According to r2SCAN+U, RuTiMn2O6 (P1) has a density of 5.39 g/cm³ and an energy above competing phases of 43 meV/atom.

At the r2SCAN+rVV10 level, RuCl2F2 (P21/c) shows a density of 3.58 g/cm³, an energy above competing phases of 60 meV/atom and a cohesive energy of 3.53 eV/atom.

At the r²SCAN level, ZrScGe (P4/nmm) shows a density of 5.54 g/cm³, an energy above competing phases of 64 meV/atom, a cohesive energy of 5.28 eV/atom and a states at Fermi level of 0.58 per eV per atom.

At the r2SCAN+rVV10 level, Gd2AsI2 (P-3m1) shows a density of 6.62 g/cm³, an energy above competing phases of -66 meV/atom, a cohesive energy of 4.60 eV/atom and a states at Fermi level of 0.33 per eV per atom.

At the r²SCAN level, Ti3Fe5Si2 (P4/mbm) shows a density of 6.17 g/cm³, an energy above competing phases of 245 meV/atom, a cohesive energy of 4.93 eV/atom and a states at Fermi level of 0.74 per eV per atom.

At the GGA-PBEsol level, Mg(BF4)I (P42/ncm) shows a density of 3.27 g/cm³.

According to r2SCAN+D4, (POBr3)(P4O9) (R3m) has a density of 2.77 g/cm³.

At the r2SCAN+rVV10 level, CdCuLaAs2 (P3m1) shows a density of 6.76 g/cm³ and a cohesive energy of 3.96 eV/atom.

According to r²SCAN, GaNbO4 (gallium niobate) (P2/c) has a density of 5.91 g/cm³, an energy above competing phases of -11 meV/atom and a cohesive energy of 6.00 eV/atom.

According to r2SCAN+rVV10, NbGaBr8 (Pmmn) has a density of 4.19 g/cm³, an energy above competing phases of 5 meV/atom and a cohesive energy of 3.13 eV/atom.

At the GGA-PBE level, Ta3FeO2 (Cmcm) shows a density of 13.70 g/cm³, an energy above competing phases of 607 meV/atom, a cohesive energy of 6.72 eV/atom and a states at Fermi level of 0.50 per eV per atom.

At the GGA-PBE level, ScFe2Rh5 (P4/mmm) shows a density of 9.85 g/cm³, an energy above competing phases of 10 meV/atom, a cohesive energy of 5.65 eV/atom and a states at Fermi level of 1.03 per eV per atom.